Computed values

β-Si<sub>3</sub>N<sub>4</sub>(0001) surface with 6.0 NH<sub>2</sub>/nm² and 6.0 NH/nm², reaction N-HfCl3* + NH3 → N-HfCl2(NH2)* + HCl (co-reactant's ligand exchange; following N-H* + HfCl4 → N-HfCl3* + HCl; the grafted Hf is bonded to one N and three NH2 of the surface), slab model with a 1.50 nm² lateral cell; ωB97M-V//r2SCAN+rVV10 (remark: not checked against measurements); energy of adsorption before reaction, with negative values for bound states: -0.49 eV; overall reaction energy, from separated reactants to separated products: 1.22 eV; E<sub>rxn</sub> with the gaseous product still adsorbed, relative to the separated reactants: 0.77 eV; desorption energy of the gas-phase product: 0.45 eV